Computed values

ordered Mg₀.₅Zn₀.₅Sn₀.₅Ge₀.₅O₃ [R3] was studied in GGA-PBEsol, where its density equals 5.878 g/cm³, its mean distance to the nearest neighbour equals 1.954 Å, its lattice constant a equals 5.153 Å, its lattice constant c equals 13.89 Å, its mean distance from Sn to its 6 nearest neighbours equals 2.073 Å and its mean distance from Ge to its 6 nearest neighbours equals 1.932 Å.
Within GGA-PBEsol, SnPbZrTiO6 [R3m] is found to have a density of 6.990 g/cm³, a mean distance to the nearest neighbour of 2.034 Å, a lattice constant a of 5.696 Å, a lattice constant c of 14.23 Å, a mean distance from Pb to its 3 nearest neighbours of 2.440 Å and a mean distance from Sn to its 3 nearest neighbours of 2.291 Å.